formula  symmetry  system  method  remark  result
MgZn$_2$O$_3$  -  (10-10) film, roughly 10 Å in thickness, corresponding to a {211} face of the cubic parent  r2SCAN  -  ionisation energy 5.25 eV
CdZn$_3$S$_2$Te$_2$  P3m1  substitutional arsenic impurity at the tellurium site (As$_{Te}$) (site 1 of 2), 1 out of 8  PBEsol  doubtful: the moment doesn't fit the electron count, so bands are partly filled on this k-mesh  net spin magnetic moment per cell 0.550 μ_B; maximum atom-resolved spin moment 0.079 μ_B
InGa$_3$PAs$_3$  P1  -  HSE06  -  cell length a 4.050 Å; cell parameter along the b axis 7.023 Å; unit cell dimension c 7.035 Å; D$_{calc}$ 5.101 g/cm3; average nearest-neighbour interatomic distance 2.444 Å; shortest nearest-neighbor distance 2.409 Å
OsSi$_2$ (osmium disilicide)  Cmce  (110)-oriented surface, 9.5 Å slab  TM  doubtful: it includes the strain energy of another functional's geometry  surface energy σ 1.95 J/m^2